Calculated properties

r2SCAN meta-GGA predicts that a (010) slab of AlBMn (space group C2/m) (5.8 Å thick film) has a surface energy σ of 2.08 J m-2.
r2SCAN meta-GGA predicts that Pb substituting for In in L12 Pt3In (space group Pm-3m) (25% Pb) has a length of lattice vector a of 4.034 Å, a mean distance between the dopant and its 12 nearest neighbours of 2.880 Å and a ΔV_atom/V_atom of 1.505 %.
DFT (PBEsol) gives a Pd-for-Pt substitution (Pd_Pt) (site 3 of 5) in CoPt5 (space group Amm2) (1-in-30 replacement) a ΔE_sub of -0.02 eV.
HSE06 hybrid DFT predicts that a (100) slab of ordered RbCl0.2I0.8 (space group Immm) (10.0 Å thick film) has an ionization energy of 5.96 eV.
v2-sregTM predicts that the (110) surface of VRu2Ga (space group Fm-3m) (8.4 Å film) has a N(E) within ~0.2 eV of EF of 0.647 states/eV per atom.
r2SCAN meta-GGA predicts that a (10-11) slab of Au2Pt (space group P-3m1) (11.6 Å thick film) has an average nearest-neighbor distance ⟨dNN⟩ of 2.768 Å, a vertical distance between the film's topmost and bottommost nuclei of 10.86 Å and a separation of the closest pair of atoms of 2.706 Å.
HISS gives a Ni-for-Ir substitution (Ni_Ir) (site 1 of 3) in Ir5Ta3 (space group Cmmm) (1-in-20 replacement) a N(E) within ~0.4 eV of EF of 0.465 states/eV per atom.
HSEsol gives CN6Ta5W2 (space group P3m1) a N(E) within ~0.4 eV of EF of 0.232 states/eV per atom.
HSE06 hybrid DFT gives the (001) surface of InHBr (space group C2/m) (13.4 Å film) a calculated minimum vertical band gap of 3.051 eV.
r2SCAN meta-GGA predicts that Ge4NiPd3 (space group Pm) has a N(E) within ~0.4 eV of EF of 0.287 states/eV per atom.
DFT (PBEsol) predicts that the (010) surface of Cd3Zn2S3Te2 (space group Cm) (6.3 Å film) has a calculated VBM–CBM gap of 1.79 eV.
SOGGA11 gives a Zn-for-Ga substitution (Zn_Ga) (site 5 of 5) in AlAs3Ga5N3 (space group P3m1) (1-in-15 replacement) (remark: doubtful: the cell isn't fully relaxed) a N(E) within ~0.4 eV of EF of 0.141 states/eV per atom.